{"formula": "polar orthorhombic hafnium oxide", "sg": "Pca21", "case": "substitutional nitrogen on the oxygen site neighboring a vacancy on the oxygen sublattice, charge 0, spin 1/2, on the O site with 3 Hf at a mean 2.10 Å and the O site with 4 Hf at a mean 2.18 Å, about C1 symmetry, nucleus: Hf with 5 O at 2.03 to 2.24 Å and 1 N at 2.07 Å, 3.94 Å from the atom with the most spin", "xc": "r2SCAN on HSE06 geometries", "remark": "hardly checked against measurements for such a metal; the electron may be partly the host's own; the orbital term is left out, and may be large; the isotropic part lacks core polarization", "¹⁷⁷Hf Fermi contact hyperfine interaction [MHz]": 30.4, "axial part (A∥ − A_iso)/2 of the ¹⁷⁷Hf hyperfine tensor [MHz]": 5.53}